[DFT (PBEsol)] RuRhCo6 (Pmm2), -2% biaxial strain in the (001) plane: longest Rh–X distance (X = first-shell neighbor) = 2.573 angstrom, strain perpendicular to the (001) plane = 1.574 %
[DFT (r2SCAN)] Nb3Co2Rh (Cm), at 3 GPa: longest Rh–X distance (X = first-shell neighbor) = 2.896 angstrom, volumetric change = -1.323 %
[DFT (PBEsol)] Fe2IrPt3Rh3 (Cm, No. 8), +1.5% biaxial strain in the (010) plane (remark: not the ground state): longest Rh–X distance (X = first-shell neighbor) = 2.775 angstrom, strain perpendicular to the (010) plane = -1.707 %
[DFT (r2SCAN)] Cs3RhF6 (C2/m), +2% uniaxial strain along [010]: longest Rh–X distance (X = first-shell neighbor) = 1.995 angstrom, mean ε_trans = -0.727 %
[DFT (r2SCAN)] RhLiZnGa (Pm), +0.75% uniaxial strain along [001] (remark: doubtful: the cell may not be fully relaxed): longest Rh–X distance (X = first-shell neighbor) = 3.255 angstrom
[DFT (r2SCAN)] In3Rh4Sc (Pmmm, No. 47): longest Rh–X distance (X = first-shell neighbor) = 3.356 angstrom
[r2SCAN+rVV10] MnNi2RhSe8 (C2/m, No. 12), at 2 GPa (remark: not the ground state): longest Rh–X distance (X = first-shell neighbor) = 2.463 angstrom, volumetric change = -3.618 %
[hybrid DFT (HSE06)] BaSrRhH5 (Imm2), +1.2% uniaxial strain along [100]: longest Rh–X distance (X = first-shell neighbor) = 1.806 angstrom, mean ε_trans = -0.306 %
[DFT (r2SCAN)] CaRhSe3 (Cmcm, No. 63), -1% biaxial strain in the (001) plane: longest Rh–X distance (X = first-shell neighbor) = 2.511 angstrom, strain perpendicular to the (001) plane = 0.745 %
[DFT (r2SCAN)] HfPRh (Pnma, No. 62): longest Rh–X distance (X = first-shell neighbor) = 3.060 angstrom
[hybrid DFT (HSE06)] RhSnTe (P2_1/c, No. 14), at 1 GPa: longest Rh–X distance (X = first-shell neighbor) = 2.680 angstrom, volumetric change = -0.905 %
[DFT (PBEsol)] CoRh2 (C2/m, No. 12), -0.75% uniaxial strain along [010]: longest Rh–X distance (X = first-shell neighbor) = 2.692 angstrom, mean ε_trans = 0.211 %
[DFT (r2SCAN)] RhGe (Pnma): longest Rh–X distance (X = first-shell neighbor) = 2.557 angstrom
[DFT (r2SCAN)] MoRh8Ta (Cmmm, No. 65), +1% biaxial strain in the (001) plane: longest Rh–X distance (X = first-shell neighbor) = 2.774 angstrom, strain perpendicular to the (001) plane = -1.109 %
[DFT (r2SCAN)] Al5Co2Ni2Rh (Amm2, No. 38), +1% biaxial strain in the (010) plane: longest Rh–X distance (X = first-shell neighbor) = 2.910 angstrom, strain perpendicular to the (010) plane = -0.601 %
[DFT (r2SCAN)] RhSn (Pnma, No. 62), +2.4% biaxial strain in the (100) plane: longest Rh–X distance (X = first-shell neighbor) = 2.867 angstrom, strain perpendicular to the (100) plane = -2.163 %